Computed values

At the r2SCAN+rVV10 level, the reaction WCl5 → WCl4* + Cl* (dissociative adsorption) on bare Al(111) surface (surface cell area 1.10 nm²) shows a TS bond length of the W–Cl bond that is cleaved of 3.41 Å and a lower-bound estimate of the transition structure's imaginary frequency of 66 cm-1.